Computed values

crystal, symmetry, theory, ideal switching field [MV/cm]
rhombohedral CsPbF3, -, a switching path (energies and Berry phases in r2SCAN), 23.5
NbReO6, I4mm, a switching path, 5.5
Mg3MnSe4, P-43m, a symmetry test for polarity (on r2SCAN+rVV10's structure), 0.0
BaSb2Xe5F22, Fmmm, a symmetry test for polarity (on r2SCAN's structure), 0.0
Ag2InS2I, Pnma, a symmetry test for polarity (on r2SCAN+rVV10's structure), 0.0
CaBrCl, Pbca, a symmetry test for polarity (on r2SCAN+rVV10's structure), 0.0
KNaSn2O3, Cm, a switching path (energies and Berry phases in PBEsol), 63.8
K2TiO2F2, Fmm2, a switching path (energies and Berry phases in r2SCAN+rVV10), 3.4
MoO3·H2O, C2, a switching path (energies and Berry phases in r2SCAN+rVV10), 2.9
SbNS2Cl6, Immm, a symmetry test for polarity (on r2SCAN+rVV10's structure), 0.0
Li2CuBr2Cl, Cmc21, a switching path (energies and Berry phases in r2SCAN+rVV10), 19.3
Ag2ZnI4, Pmn21, a switching path (energies and Berry phases in r2SCAN), 20.9
CaCl2, Pbcn, a symmetry test for polarity (on r2SCAN+rVV10's structure), 0.0
Li3FeF6, R3, a switching path (energies and Berry phases in r2SCAN+U), 44.1